DFT results

TASK gives an O vacancy near the interface of orthorhombic HfO2(100) on amorphous SiO2 (5.9 Å into the amorphous SiO2 from interface 2, at a site bonded to 2 Si) (remark: one site in one model; a metastable level in HSE06; the same calculation in HSE06 missed its lab check) a Fermi energy, from the orthorhombic HfO₂ VBM, at which charge states +2 and +1 are equally stable of 1.52 eV and a Fermi energy, from the orthorhombic HfO₂ VBM, at which charge states +1 and 0 are equally stable of 0.20 eV.